Calculated properties

According to r2SCAN meta-GGA, Ti₆P₂N (space group #12) has a single-crystal elastic constant C46 of 14.0 GPa.
According to r2SCAN+rVV10 shifted to the HSE06 gap, RbInIBr (space group #123) has a theoretical E_onset − Eg of 0.10 eV, an optical absorption edge at 10 μm⁻¹ (direct transitions only) of 3.16 eV, an absorption coefficient at 589 nm from direct transitions of 0.00 per μm and a limiting efficiency of a 0.5-micrometre-thick solar cell based on the direct absorption spectrum of 13.7 %.
At the r2SCAN meta-GGA level, Ti₄AgBi (space group #65) shows an elastic shear modulus of 42.6 GPa, an elastic modulus of 113 GPa, a Poisson's ratio (μ) of 0.32, a density ρ of 7.60 g cm⁻³, an inverse volume compressibility of 104 GPa and a universal anisotropy factor AU of 3.9.
At the r2SCAN meta-GGA level, Sc₃Ni₂Cu₂ (space group #12) (remark: metallic, and in good metals electrons carry most of the heat) shows a bulk-to-shear modulus ratio of 3.87, a longitudinal speed of sound of 4.95 km/s, a transverse acoustic velocity of 2.17 km/s, a Debye sound velocity vD of 2.45 km/s, a Debye temp. of 290 K and a lower limit of lattice thermal conductivity of 0.82 W/m·K.